DFT results

Calculations on the reaction SiHBr2* → SiHBr* + Br* on Mo/Si-terminated tetragonal MoSi2(110) with harmonic transition-state theory on rev-vdW-DF2 (remark: this method missed its lab check on barriers; the saddle has no imaginary mode on a rigid slab; the saddle is mainly another motion than the bond's breaking) yield a log10(kf/s⁻¹) at 200 °C of 10.1, a log10(kf/s⁻¹) at 300 °C of 10.6, a log10(kf/s⁻¹) at 400 °C of 10.9 and a lg(k_rev/s⁻¹) at 300 °C, site-normalised, unit coverages of 9.8.
Calculations on an N atom (bonded to 5 Ta at 2.07 to 2.70 Å; 3.2 Å from the defect's centre; in the electrode's outer plane) at C on O's site (2.2 Å into the monoclinic HfO2(001) from the electrode's outer plane) in a stack of monoclinic HfO2(001) between TaN(001) electrodes with r2SCAN ΔSCF (remark: atoms' shifts narrowly missed their lab check; one small model of the interface; the stack has a lower, rebuilt form) yield a N 1s CEBE (zero at EF, scale calibrated to one measured line) of 397.31 eV and a N 1s BE shift vs. the mean BE inside the defect-free electrode of -0.40 eV.
With harmonic transition-state theory on optB88-vdW//rev-vdW-DF2, we obtain for cyclo[CH2CH2CH2CHCH](ads) → cyclo[CH2CH2CHCHCH](ads) + H(ads) on Si/Ti-terminated TiSi2(131) (C54 structure, axes a < b < c) (remark: the same calculation in rev-vdW-DF2 missed its lab check on barriers) a log10(kf/s⁻¹) at 200 °C of 8.4, a log10(kf/s⁻¹) at 300 °C of 9.3, a log10(kf/s⁻¹) at 400 °C of 9.9, a lg(k_rev/s⁻¹) at 300 °C, site-normalised, unit coverages of 10.4 and a common logarithm of the reaction probability per molecule striking the surface from the gas at 300 °C of 0.0.
Calculations on an ordered monolayer of the phosphonic acid C11H25O4P (R-PO(OH)2 → RPO3H* + ½ H2, R = 11-hydroxyundecyl) on bare Pt(111) with rev-vdW-DF2 (remark: not checked against measurements; a small difference, which magnifies errors; at one density or more, includes a rearrangement of the surface) yield an incremental reaction energy per added molecule (4.28 → 5.00 nm⁻², negative if exothermic) of -1.5 eV.
Calculations on an O atom (neighbours Ga at 1.84 Å (which has 4 O), Ga at 1.94 Å (6 O), Ga at 2.02 Å (6 O), Ga at 2.22 Å (5 O)) in a-Ga2O3 (defect-free, melt-quenched sample 8, broadened by 1 eV, energy scale aligned to the experimental peak of ZnO) with LAK with a full core hole on r2SCAN geometries (remark: not checked against measurements; a learned potential made the glass) yield an O K-edge XANES peak height (absolute cross section, peak 1 of 2) of 1.44 Mb and a maximum cross-section σ_max of O K-edge absorption peak 2 of 2 of 0.78 Mb.
Calculations on the reaction N-H* + N-Ti(NMe2)3* → (N)2Ti(NMe2)2* + HNMe2 (later ligand exchange; following N-H* + Ti(NMe2)4 → N-Ti(NMe2)3* + HNMe2; the grafted Ti is bonded to one NH of the surface) on β-Si3N4(0001) with 6.0 NH2 and 6.0 NH per nm² (1.50 nm² cell) with HSE06-D3(BJ)//r2SCAN+rVV10 (remark: may be largely strain) yield a theoretical band gap of the thin slab after the reaction step (surface states included, any gas-phase product removed) of 3.95 eV, a top of the slab's occupied states referenced to vacuum after the step once any gaseous product has left of -5.00 eV and a vacuum-aligned lowest empty level of the slab after reaction and purge of any gaseous product of -1.05 eV.
With r2SCAN on HSE06 geometries, we obtain for Ga_{Ti}–V_{O} in rutile titania (P42/mnm) (charge +2, spin 1/2, about C1 symmetry, nucleus: O with 3 Ti at 1.90 to 2.01 Å, 2.77 Å from the atom with the most spin, mean of 2 alike) a ¹⁷O quadrupolar coupling constant CQ of 1.46 MHz and a spin density integrated over the atom's Voronoi cell of 0.028 electrons.
Calculations on adsorbed SiCl4 → adsorbed SiCl3 + adsorbed Cl on Ni/Si-terminated NiSi(111) bearing 0.6 iPr-dad ligands per nm² (1.54 nm² cell, iPr-dad: 1,4-diisopropyl-1,4-diazabutadiene) with harmonic transition-state theory on optB88-vdW//rev-vdW-DF2 (remark: the same calculation in rev-vdW-DF2 missed its lab check on clean surfaces' barriers; the saddle is mainly another motion than the bond's breaking; may be too fast, as any rise to the separated fragments isn't counted) yield a log10(kf/s⁻¹) at 200 °C of 8.4, a log10(kf/s⁻¹) at 300 °C of 9.1, a log10(kf/s⁻¹) at 400 °C of 9.6 and a log10 γ (reaction probability per gas-phase collision with the surface, no blocking by the layer, 300 °C) of -1.2.
Calculations on a Ni_{i} center in rhombohedral yttrium oxyfluoride with r²SCAN (remark: a lower state may be missing) yield an unpaired electron number in the q = +4 state of 0.0, an unpaired electron number in the q = +3 state of 1, an unpaired electron number in the q = +2 state of 2, an unpaired electron number in the q = +1 state of 1, an unpaired electron number in the q = 0 state of 0.0 and an unpaired electron number in the q = -2 state of 0.0.
Calculations on an In atom (neighbours O at 2.15, 2.18, 2.20, 2.21, 2.38 and 2.40 Å; nearest metal Ga at 3.11 Å; 4.97 Å from the defect) at an O vacancy with one H 2.6 Å away (charge 0; as H on metal; the missing O was bonded to 2 In and 1 Ga; the metals nearest to the vacant site are Ga at 1.9 Å, In at 2.3 Å, In at 2.3 Å, Ga at 3.0 Å and In at 3.4 Å) in amorphous indium gallium oxide with an atomic In:Ga ratio of 3:1 with r²SCAN (remark: a learned potential made the glass; this form is never the stable one in HSE06) yield a local s spin magnetization inside the PAW sphere of 0.001 electrons, a np↑ − np↓ within the atomic PAW sphere of 0.000 electrons and a d spin density integrated over the atom's PAW sphere of 0.000 electrons.
Calculations on chd adsorbed on Ru(0001) precovered with 1.9 chd per nm² (1.59 nm² cell, chd: 1,3-cyclohexadiene) with RPBE//rev-vdW-DF2 (remark: the same calculation in rev-vdW-DF2 missed its lab check on clean surfaces; the clean surface's cell may differ in width) yield a change in adsorption energy relative to the clean surface (positive = weaker binding) of 0.83 eV.
With RPBE//rev-vdW-DF2, we obtain for CH2C(CH)N on Al/Cu-terminated θ-CuAl2(101) (remark: the same calculation in rev-vdW-DF2 missed its lab check) an E_f [CH4(g)/NH3(g)/H2(g) reference] of 4.72 eV.